Computed values

Formula; Symmetry; Method; Remark; E_form [eV/atom]
Pb3Zn3Se5Te; P3m1; AM05; doubtful: it includes the strain energy of another functional's geometry; -0.41
MoPt5; Cmmm; DFT-r2SCAN; -; -0.21
AgNi5; Pmmm; MACE-MPA-0 (machine-learned potential); -; 0.14
Sc3RbCu2O6; C2/m; DFT-r2SCAN; -; -2.60
TiMoCN; P4mm; DFT-PBEsol; -; -0.81
LaRhGa5; P4/mmm; PET-OMAD-S (machine-learned potential); -; -0.58
antiperovskite Co3PdN; -; vdW-DF-cx; doubtful: it includes the strain energy of another functional's geometry; -0.13
MgTiIrZn; F-43m; BLYP; -; -0.59
RbIrSe2; R3m; PET-OMat-S (machine-learned potential); -; -0.59
W3MoAl2C2; P3m1; DFT-PBEsol; -; -0.08
Zr3Se2; I4/mmm; DFT-HSE06; doubtful: it includes the strain energy of another functional's geometry; -1.21
YSbSe; I4/mmm; DFT-r2SCAN; -; -1.52
Cd2Zn3O5; R3m; DFT-PBEsol; -; -1.24
CdZn4S3Te2; Imm2; DFT-PBEsol; -; -0.57
CaSnF6; P312; PET-MAD-S 1.6 (machine-learned potential); -; -3.32
Mo3PtS7Te; P3m1; SCAN+rVV10; -; -0.59
Ba2GaSi; Amm2; DFT-HSE06; doubtful: it includes the strain energy of another functional's geometry; -0.44
Mg2CuSi2; P4/mbm; DFT-HSE06; -; -0.02
Sc2Mg; Cmcm; DFT (LDA); doubtful: it includes the strain energy of another functional's geometry; 0.00
Al4As3Sb; P-4m2; PET-OMAD-S (machine-learned potential); -; -0.33
BaScAgSe3; Cmcm; r2SCAN+D3(BJ); -; -1.68
In4PAs2Sb; P-42m; r2SCAN+rVV10; doubtful: it includes the strain energy of another functional's geometry; -0.29
Cd5OS4; I-4m2; r2SCAN+D3(BJ); -; -0.89
LaYCu2O2Te2; P4mm; DFT-r2SCAN; -; -2.04